First-principles data

SevenNet-l3i5+D3(BJ) (machine-learned potential) gives KNaFeF4 (space group I4mm) (-2% uniaxial strain parallel to [001]) an energy relative to the unstrained cell of 1.459 meV/atom and a uniaxial stress, positive in tension of -1.570 GPa.
MACE-MPA-0+D3(BJ) (machine-learned potential) predicts that Al3P2As (space group P3m1) (-2.4% uniaxial strain parallel to [0001]) has an energy relative to the unstrained cell of 5.299 meV/atom and a uniaxial stress, positive in tension of -3.344 GPa.
EAM (force field) gives ordered W0.875Mo0.125 (space group P-4m2) (+2% uniaxial strain parallel to [110]) an energy relative to the unstrained cell of 6.615 meV/atom and a uniaxial stress, positive in tension of 6.444 GPa.
CHGNet 0.3.0+D3(BJ) (machine-learned potential) predicts that Bi2Se3 (space group Pnma) (+2% biaxial strain in the (100) plane, other dimensions held) has an energy relative to the unstrained cell of 6.973 meV/atom and a mean in-plane stress, positive in tension of 1.996 GPa.
GGA-PBE gives YInSc5N7 (space group Cm) ((001) biaxial strain, ε = +1%) an energy relative to the unstrained cell of 2.802 meV/atom and a mean in-plane stress, positive in tension of 3.573 GPa.
EAM (force field) gives Fe2Co3Pt3 (space group P4mm) (-1% uniaxial strain along [100]) an energy relative to the unstrained cell of 0.392 meV/atom and a uniaxial stress, positive in tension of -1.004 GPa.
PET-MAD-S 1.6 (machine-learned potential) gives an atomically thin sheet of ordered Hf0.4Zr0.6S2 (in-plane ε_xx = ε_yy = -2.4%) an energy relative to the unstrained cell of 12.88 meV/atom and a mean in-plane stress, positive in tension of -2.294 N/m.
PET-OMat-S (machine-learned potential) gives TiSiO4 (space group C2) (+1.5% biaxial strain in the (001) plane, other dimensions held) an energy relative to the unstrained cell of 7.139 meV/atom and a mean in-plane stress, positive in tension of 3.547 GPa.
GGA-PBEsol predicts that Ba2SnPbO6 (space group P4/mmm) ((100) biaxial strain, ε = -3%) has an energy relative to the unstrained cell of 26.95 meV/atom and a mean in-plane stress, positive in tension of -10.18 GPa.
MEAM (force field) predicts that Fe2Co2Ni (space group R3m) (-1.5% uniaxial strain along [11-20]) has an energy relative to the unstrained cell of 1.707 meV/atom and a uniaxial stress, positive in tension of -3.300 GPa.
Stillinger-Weber (force field) predicts that a sheet of MoSe2 (-2.4% uniaxial strain in its plane, at right angles to a shortest lattice vector) has an energy relative to the unstrained cell of 5.997 meV/atom and a uniaxial stress, positive in tension of -2.537 N/m.
SevenNet-l3i5 (machine-learned potential) predicts that ordered W0.75Mo0.25 (space group P2/m) (+1.5% strain along [100], no Poisson relaxation) has an energy relative to the unstrained cell of 4.612 meV/atom and a uniaxial stress, positive in tension of 5.987 GPa.